DFT results

Crystal, Space group, System, Functional, Result, experimental value
Li24Ni9Ge2O25, "P-31m, No. 162", -, r²SCAN+U, shear modulus G 55 GPa; Young's modulus 142 GPa, -
MnAlTaO6, "P42nm, No. 102", -, HSE06, calculated minimum direct band gap 2.47 eV; theoretical density 6.71 g cm⁻³; energy relative to the most stable decomposition products 34 meV atom⁻¹, -
wurtzite BeS, -, -, AFQMC on cohesion (against r²SCAN), AFQMC correction to the cohesive energy -0.01 eV atom⁻¹, -
GeSeS, "I212121, No. 24", -, r²SCAN+rVV10, theoretical density 4.03 g cm⁻³; energy relative to the most stable decomposition products 4 meV atom⁻¹; atomization energy per atom 3.63 eV atom⁻¹, GeSeS (α): density = 4 g/cm³
K5Ba3Nb4Mo4O24, "C2, No. 5", "double counting: following, bands: pbesol, kelvin: 600", "PBEsol+DMFT at 600 K, paramagnetic", "band gap of the paramagnetic state from DMFT 0.0 eV; effective mass enhancement from dynamical mean-field theory 1.61; γ_DMFT per f.u. 75.4 mJ/(mol K²); DMFT long-time local moment along one axis in the paramagnetic state, maximum over sites 0.70 Bohr magnetons; max. local √⟨m_z²⟩ (DMFT) 1.78 Bohr magnetons", -
orthorhombic YFeO3, "Pnma, No. 62", -, HSE06, calculated band-gap energy 3.6 eV, band gap = 2.6 eV (n-type electrode)
Y2In3N5, "Cmc21, No. 36", -, r2SCAN, mean atomic volume 16 Å^3/atom, -
B2O3, "Cc, No. 9", -, r2SCAN, electronic part of the relative permittivity (εel) 1.99, -
LiAg2VO4, "Pc, No. 7", -, r2SCAN, magnetization M 0.0 Bohr magnetons per atom, -
PtHf2S5, C2/m, -, r²SCAN+rVV10, E_f -1.4 eV atom⁻¹, -
Mo5N4, "Pmmn, No. 59", -, r2SCAN, theoretical density 9.20 g cm⁻³; energy relative to the most stable decomposition products 29 meV atom⁻¹; atomization energy per atom 5.71 eV atom⁻¹; total density of states (TDOS) at EF 0.37 per eV per atom, -
Hg2CdSe2, "R-3m, No. 166", -, PBEsol, magnetization M 0.0 Bohr magnetons per atom, -
NiTh5N4, "R3m, No. 160", -, r2SCAN, shear modulus G 45 GPa; Young's modulus 123 GPa, -
CaHgSn, Pnma, (112) surface, r²SCAN+rVV10, WF 3.9 eV, -
Ti3Mn2Si3, "P63/mcm, No. 193", -, r2SCAN, magnetization M 0.4 Bohr magnetons per atom, -
In2SiO3, "P1, No. 1", no spin, r2SCAN, theoretical density 4.97 g cm⁻³; atomization energy per atom 4.97 eV atom⁻¹; total density of states (TDOS) at EF 0.099 per eV per atom, -